Computed values

## La3SbSe2 (space group I4/mmm), element: F
r2SCAN+rVV10 results
average F binding energy at interstitial sites: 5.18 eV atom⁻¹
volume expansion upon F insertion: 6.3 %
number of F atoms inserted per formula unit: 2
energy above competing phases after full F insertion: 117 meV/atom
average binding energy per inserted F atom: 5.18 eV

## Ca3MgN (space group P21/m), element: F
r²SCAN results
average F binding energy at interstitial sites: 6.19 eV atom⁻¹
volume expansion upon F insertion: 5.3 %
number of F atoms inserted per formula unit: 1
energy above competing phases after full F insertion: 83 meV/atom
average binding energy per inserted F atom: 6.19 eV

## Ba3CdN (space group P63/mmc), element: F
r²SCAN results
average F binding energy at interstitial sites: 5.63 eV atom⁻¹
volume expansion upon F insertion: 5.4 %
number of F atoms inserted per formula unit: 2
energy above competing phases after full F insertion: 140 meV/atom

## Sr2Bi (space group I4/mmm), element: F
r²SCAN results
average F binding energy at interstitial sites: 6.33 eV atom⁻¹
volume expansion upon F insertion: 5.6 %
energy above competing phases after full F insertion: -10 meV/atom
average binding energy per inserted F atom: 6.33 eV
abs(ΔV) per F atom added: 6.6 Å3

## La2Bi (space group #139), element: F
r²SCAN results
average F binding energy at interstitial sites: 5.46 eV atom⁻¹
volume expansion upon F insertion: 5.1 %
number of F atoms inserted per formula unit: 1
energy above competing phases after full F insertion: 125 meV/atom
average binding energy per inserted F atom: 5.46 eV

## Sr4Fe4O11 (space group Cmmm), element: F
r2SCAN+U results
average F binding energy at interstitial sites: 2.80 eV atom⁻¹
volume expansion upon F insertion: 0.7 %
energy above competing phases after full F insertion: 23 meV/atom
abs(ΔV) per F atom added: 1.6 Å3
average binding energy per inserted F atom: 2.80 eV

## CrB-type strontium monogermanide, element: F
r²SCAN results
average F binding energy at interstitial sites: 5.57 eV atom⁻¹
volume expansion upon F insertion: 8.7 %
energy above competing phases after full F insertion: 74 meV/atom

## La5SbSe4 (space group #139), element: F
r2SCAN+rVV10 results
average F binding energy at interstitial sites: 5.34 eV atom⁻¹
volume expansion upon F insertion: 7.3 %
number of F atoms inserted per formula unit: 4
energy above competing phases after full F insertion: 83 meV/atom
average binding energy per inserted F atom: 5.34 eV

## Ba3Ca3GaBi2 (space group #189), element: F
r2SCAN+rVV10 results
average F binding energy at interstitial sites: 5.78 eV atom⁻¹
volume expansion upon F insertion: 0.4 %
number of F atoms inserted per formula unit: 3
energy above competing phases after full F insertion: 150 meV/atom